DFT results

Formula, Symmetry, Case, Method, Remark, Result
h-BN, -, "B_N-B_N, measured cell parameters, net charge +1, electron spin 1/2, defect symmetry close to Cs", PBEsol on HSE06 geometries, -, net spin on all the B atoms 0.55 electrons; net spin on all the N atoms 0.45 electrons
MgO, Fm-3m, "B on Mg's site next to B on Mg's site, charge +1, spin 1/2, about C2 symmetry", PBEsol on HSE06 geometries, this charge is never the stable one, net spin on all the B atoms 0.55 electrons; net spin on all the Mg atoms 0.04 electrons; net spin on all the O atoms 0.41 electrons